Simulation summary

Task: estimate the MACE-MPA-0+D3(BJ) (machine-learned potential) result for Lu3LaO6 (Pmn2_1).
Answer: mixing energy relative to La2O3 and Lu2O3 in the Pnma structure 22.46 meV atom⁻¹